DFT results

ITO glass (Sn:In = 68:32); r2SCAN+rVV10 (remark: a learned potential made the glass; this method failed its lab check; its conductivities tend to be low); AF thermal conductivity at 300 K 0.804 W/m-K; thermal diffusivity D at T = 300 K 0.326 mm²/s
amorphous B51Si49 oxynitride with 22% N; r2SCAN+rVV10 (remark: a learned potential made the glass); mass per unit volume 2.178 g/cc; elastic modulus (E) 63.455 GPa; mean cationic coordination number ⟨CN⟩ 3.457; average bond length d<sub>avg</sub> 1.541 Å; formation energy -2.297 eV/atom
zirconium lanthanum oxide glass (Zr<sub>0.63</sub>La<sub>0.37</sub>O<sub>1.815</sub>); r2SCAN+rVV10 (remark: a learned potential made the glass); mass per unit volume 5.624 g/cc; elastic modulus (E) 106.576 GPa; mean cationic coordination number ⟨CN⟩ 6.451; average bond length d<sub>avg</sub> 2.271 Å; formation energy -3.703 eV/atom
TiO<sub>2</sub> glass, chlorine incorporated on the oxygen site; HSE06 (remark: this method missed its lab check; a learned potential made the glass; only 3 of 6 sites gave a value); standard deviation of the vertical -1 → 0 trap level above the valence band edge, taken over sites 0.15 eV
SiC<sub>0.262</sub>N<sub>0.277</sub> glass (ρ = 2.502 g/cm³); r2SCAN+rVV10 (remark: a learned potential made the glass); phonon heat capacity C<sub>v</sub>(500 K) in the harmonic approximation 0.926 J/(g K); phonon heat capacity C<sub>v</sub>(600 K) in the harmonic approximation 0.971 J/(g K)
glassy Ni-W-Ir-B (24 at.% W, 14 at.% Ir and 12 at.% B, balance Ni); r²SCAN (remark: a learned potential made the glass); phonon heat capacity C<sub>v</sub>(100 K) in the harmonic approximation 0.136 J/(g K); phonon heat capacity C<sub>v</sub>(150 K) in the harmonic approximation 0.177 J/(g K); phonon heat capacity C<sub>v</sub>(200 K) in the harmonic approximation 0.199 J/(g K); phonon heat capacity C<sub>v</sub>(250 K) in the harmonic approximation 0.212 J/(g K); phonon heat capacity C<sub>v</sub>(300 K) in the harmonic approximation 0.221 J/(g K); phonon heat capacity C<sub>v</sub>(400 K) in the harmonic approximation 0.230 J/(g K)
Te-Ge-S glass (26 at.% Ge and 25 at.% S, balance Te); r2SCAN+rVV10 (remark: a learned potential made the glass; this method failed its lab check; its conductivities tend to be low); κ<sub>AF</sub>(600 K) 0.128 W/m-K
silicon zinc oxide glass (Si<sub>0.7</sub>Zn<sub>0.3</sub>O<sub>1.7</sub>); r2SCAN+rVV10 (remark: a learned potential made the glass); phonon heat capacity C<sub>v</sub>(500 K) in the harmonic approximation 0.820 J/(g K); phonon heat capacity C<sub>v</sub>(600 K) in the harmonic approximation 0.867 J/(g K)
B<sub>0.901</sub>N<sub>0.099</sub>:H glass (29 at.% H, ρ = 2.025 g/cm³); r²SCAN (remark: a learned potential made the glass); dielectric constant κ (static) 9.680
aluminum silicon boron oxide glass (Al<sub>0.53</sub>Si<sub>0.29</sub>B<sub>0.18</sub>O<sub>1.645</sub>); r2SCAN+rVV10 (remark: a learned potential made the glass; this method failed its lab check; its conductivities tend to be low); κ<sub>AF</sub>(600 K) 1.19 W/m-K
tantalum zirconium aluminum oxide glass (Ta<sub>0.68</sub>Zr<sub>0.18</sub>Al<sub>0.14</sub>O<sub>2.27</sub>); r2SCAN+rVV10 (remark: a learned potential made the glass); phonon heat capacity C<sub>v</sub>(100 K) in the harmonic approximation 0.138 J/(g K); phonon heat capacity C<sub>v</sub>(150 K) in the harmonic approximation 0.206 J/(g K); phonon heat capacity C<sub>v</sub>(200 K) in the harmonic approximation 0.259 J/(g K); phonon heat capacity C<sub>v</sub>(250 K) in the harmonic approximation 0.300 J/(g K); phonon heat capacity C<sub>v</sub>(300 K) in the harmonic approximation 0.331 J/(g K); phonon heat capacity C<sub>v</sub>(400 K) in the harmonic approximation 0.373 J/(g K)
Ge-As-Te glass (31 at.% As and 31 at.% Te, balance Ge); r2SCAN+rVV10 (remark: a learned potential made the glass; its conductivities tend to be high); 300 K min. thermal conductivity (Cahill-Pohl) 0.34 W/m-K; high-temperature k<sub>min</sub> from the Cahill model 0.35 W/m-K; compressional wave velocity 2.79 km/s; shear wave speed 1.54 km/s
zinc gallium tin tungsten oxide glass (Zn<sub>0.5</sub>Ga<sub>0.23</sub>Sn<sub>0.15</sub>W<sub>0.12</sub>O<sub>1.505</sub>); r2SCAN+rVV10 (remark: a learned potential made the glass); phonon heat capacity C<sub>v</sub>(500 K) in the harmonic approximation 0.495 J/(g K); phonon heat capacity C<sub>v</sub>(600 K) in the harmonic approximation 0.511 J/(g K)
amorphous Si71Sr19La10 oxide; r2SCAN+rVV10 (remark: a learned potential made the glass); average Born effective charge of La 3.82 e; average Born effective charge of O -1.76 e; average Born effective charge of Si 3.16 e; average Born effective charge of Sr 2.46 e
gallium tin zinc oxide glass (Ga<sub>0.39</sub>Sn<sub>0.34</sub>Zn<sub>0.27</sub>O<sub>1.535</sub>); r2SCAN+rVV10 (remark: a learned potential made the glass); phonon heat capacity C<sub>v</sub>(100 K) in the harmonic approximation 0.186 J/(g K); phonon heat capacity C<sub>v</sub>(150 K) in the harmonic approximation 0.276 J/(g K); phonon heat capacity C<sub>v</sub>(200 K) in the harmonic approximation 0.346 J/(g K); phonon heat capacity C<sub>v</sub>(250 K) in the harmonic approximation 0.399 J/(g K); phonon heat capacity C<sub>v</sub>(300 K) in the harmonic approximation 0.438 J/(g K); phonon heat capacity C<sub>v</sub>(400 K) in the harmonic approximation 0.487 J/(g K)
amorphous In42Zn35Ga23 oxide; r2SCAN with HSE06's shift (remark: a learned potential made the glass); n(633 nm) 2.090